a-In-Ga-Zn-O (In:Ga:Zn = 2:2:1) containing an H_i defect, 168-atom sample no. 6 by HSE06 + transition-state theory with r2SCAN prefactors (remark: a learned potential made the glass; the activation energy is too high, to judge by measurements; corrected for the glass's own relaxation) => log10 of the defect diffusion coefficient in cm²/s for charge state +1 at 100 °C -16.6, log10 of the defect diffusion coefficient in cm²/s for charge state +1 at 200 °C -13.4, log10 of the defect diffusion coefficient in cm²/s for charge state +1 at 300 °C -11.4, log10 of the defect diffusion coefficient in cm²/s for charge state +1 at 400 °C -10.0
H interstitial in low-density amorphous InGaZnO₄ (4.75 g/cm³), 168-atom sample no. 5 by HSE06 (relaxed in HSE06) + transition-state theory with r2SCAN prefactors (remark: a learned potential made the glass; the activation energy is too high, to judge by measurements) => log10 of the defect diffusion coefficient in cm²/s at 100 °C, with the Fermi level at the CBM and trapping at charge -1 -20.8, log10 of the defect diffusion coefficient in cm²/s at 200 °C, with the Fermi level at the CBM and trapping at charge -1 -16.6, log10 of the defect diffusion coefficient in cm²/s at 300 °C, with the Fermi level at the CBM and trapping at charge -1 -13.9, log10 of the defect diffusion coefficient in cm²/s at 400 °C, with the Fermi level at the CBM and trapping at charge -1 -12.0
V_O defect in amorphous In-Ga-Zn oxide, In/Ga/Zn = 3/2/1, 174-atom sample no. 1 by HISS + transition-state theory with r2SCAN prefactors (remark: a learned potential made the glass; not checked against measurements) => log10 of the defect diffusion coefficient in cm²/s for charge state +2 at 100 °C -22.6, log10 of the defect diffusion coefficient in cm²/s for charge state +2 at 200 °C -17.9, log10 of the defect diffusion coefficient in cm²/s for charge state +2 at 300 °C -14.9, log10 of the defect diffusion coefficient in cm²/s for charge state +2 at 400 °C -12.8
V_O defect in amorphous In-Ga-Zn oxide, In/Ga/Zn = 1/4/1, 174-atom sample no. 6 by HISS + transition-state theory with r2SCAN prefactors (remark: a learned potential made the glass; not checked against measurements; corrected for the glass's own relaxation) => log10 of the defect diffusion coefficient in cm²/s for charge state +2 at 100 °C -28.7, log10 of the defect diffusion coefficient in cm²/s for charge state +2 at 200 °C -23.1
V_O defect in amorphous In-Ga-Zn oxide, In/Ga/Zn = 1/1/4, 156-atom sample no. 4 by DD-PBE0 + transition-state theory with r2SCAN prefactors (remark: a learned potential made the glass; not checked against measurements; corrected for the glass's own relaxation) => log10 of the defect diffusion coefficient in cm²/s at 100 °C, with the Fermi level at the CBM and trapping at charge 0 -30.4, log10 of the defect diffusion coefficient in cm²/s at 200 °C, with the Fermi level at the CBM and trapping at charge 0 -24.0, log10 of the defect diffusion coefficient in cm²/s at 300 °C, with the Fermi level at the CBM and trapping at charge 0 -19.9
an O vacancy in amorphous Ga-Zn oxide (Ga:Zn = 5:1), 174-atom sample no. 5 by r2SCAN + transition-state theory (remark: a learned potential made the glass; not checked against measurements; corrected for the glass's own relaxation) => log10 of the defect diffusion coefficient in cm²/s for charge state +2 at 100 °C -20.2, log10 of the defect diffusion coefficient in cm²/s for charge state +2 at 200 °C -16.4, log10 of the defect diffusion coefficient in cm²/s for charge state +2 at 300 °C -13.9, log10 of the defect diffusion coefficient in cm²/s for charge state +2 at 400 °C -12.1
V_O defect in amorphous In-Ga-Zn oxide, In/Ga/Zn = 10/1/1, mean over samples by HSE06 + transition-state theory with r2SCAN prefactors (remark: a learned potential made the glass; not checked against measurements) => log10 of the defect diffusion coefficient in cm²/s for charge state +2 at 100 °C -19.8, log10 of the defect diffusion coefficient in cm²/s for charge state +2 at 200 °C -15.9, log10 of the defect diffusion coefficient in cm²/s for charge state +2 at 300 °C -13.5, log10 of the defect diffusion coefficient in cm²/s for charge state +2 at 400 °C -11.8
interstitial H in amorphous In-W-Zn oxide (In:W:Zn = 3:1:2), 155-atom sample no. 1 by HSE06 + transition-state theory with r2SCAN prefactors (remark: a learned potential made the glass; the activation energy is too high, to judge by measurements on In-Ga-Zn oxides) => log10 of the defect diffusion coefficient in cm²/s for charge state +1 at 100 °C -15.5, log10 of the defect diffusion coefficient in cm²/s for charge state +1 at 200 °C -12.6, log10 of the defect diffusion coefficient in cm²/s for charge state +1 at 300 °C -10.7, log10 of the defect diffusion coefficient in cm²/s for charge state +1 at 400 °C -9.5
interstitial H in amorphous Ga-Zn oxide (Ga:Zn = 1:2), 156-atom sample no. 5 by HSE06 + transition-state theory with r2SCAN prefactors (remark: a learned potential made the glass; the activation energy is too high, to judge by measurements) => log10 of the defect diffusion coefficient in cm²/s for charge state +1 at 100 °C -19.7, log10 of the defect diffusion coefficient in cm²/s for charge state +1 at 200 °C -15.9, log10 of the defect diffusion coefficient in cm²/s for charge state +1 at 300 °C -13.4
hydrogen interstitial (H_i) in amorphous In-Ga oxide with In:Ga = 2:1, mean over samples by HSE06 (relaxed in HSE06) + transition-state theory with r2SCAN prefactors (remark: a learned potential made the glass; the activation energy is too high, to judge by measurements) => log10 of the defect diffusion coefficient in cm²/s at 100 °C, with the Fermi level at the CBM and trapping at charge -1 -18.4